Simulation summary

According to r2SCAN+rVV10, the band of the rock of CH3 bonded to N (mixed with the antisymmetric N-C stretch of CH3 bonded to N; the 3rd highest in wavenumber of 3 such; 2 modes per cell) at the reacting site after the step Hf-O-H* + Hf(NMe2)4 → Hf-O-Hf(NMe2)3* + HNMe2 (earlier: HfCl4 binds at O-H and loses Cl as HCl, then H2O replaces the grafted group's Cl with OH, releasing HCl (three times)) on α-cristobalite SiO2(101) surface with 4.9 single silanol groups per nm² (lateral cell size 1.6 nm²) (remark: such values missed their lab check in r2SCAN+rVV10; the product may have lower forms) has a harmonic wavenumber of the band's lowest mode of 1068 cm-1 and a harmonic wavenumber of the band's highest mode of 1075 cm-1.
At the r2SCAN+rVV10 level, the band of the C-C stretch of CH3 bonded to C (2 modes per cell) at the reacting site before the step ZnEt* → Zn* + Et* (earlier: ZnEt2 dissociates at its bond to Et) on bare Ru(0001) (1.0 nm² cell) (remark: such values missed their lab check in r2SCAN+rVV10) shows a harmonic wavenumber of the band's lowest mode of 972 cm-1 and a harmonic wavenumber of the band's highest mode of 1002 cm-1.